With r2SCAN+SOC, we obtain for Cr2CoB2 [Immm] a magnetic anisotropy constant of 0.39 MJ/m³ and a magnetic anisotropy energy of 0.053 meV per magnetic atom.
With r2SCAN, we obtain for Zr3NiPt2Zn3 [P-62m] a plasma frequency of 3.66 eV, a rms Fermi velocity of 3.80 ×10⁵ m/s, a resistivity times mean free path of 15.1 ×10⁻¹⁶ Ω m², a lowest plasma frequency of 2.90 eV, a highest plasma frequency of 4.84 eV and a resistivity times mean free path along best axis of 9.84 ×10⁻¹⁶ Ω m².